CoGe2Ni (Pmc21), +0.5% uniaxial strain along [010]; MACE-MPA-0 (machine-learned potential); ΔE vs. the undeformed cell 0.095 meV/atom; σ_uniaxial (tensile > 0) 0.443 GPa